* argutite (GeO₂), vacancy–As complex (V_Ge–As_Ge), charge -2, spin 1/2, about C1 symmetry: r²SCAN on HSE06 geometries spin population summed over all As atoms 0.00 electrons, spin population summed over all Ge atoms -0.02 electrons, spin population summed over all O atoms 1.02 electrons